compound; symmetry; case; functional; remark; result
rhombohedral Mg₂Hg₂ZnS₅; R3m; (112̄0)-plane biaxial strain: -0.75%; r2SCAN meta-GGA; without LO-TO splitting; ω_max(Γ) 398 cm-1
orthorhombic Ta₂NbCN₂; Imm2; -; DFT-LDA; -; near-Fermi-level density of states (DOS, window half-width ≈ 0.4 eV) 0.253 states/eV per atom